formula; space group; system; theory; calculated E_CBM − E_VBM of the bands used [eV]
C16 Ge1 Si15; P-42m; temperature: 300, carriers: electrons, doping: 19; r2SCAN's bands with HSE06's correction to the gap (without spin-orbit coupling); 2.25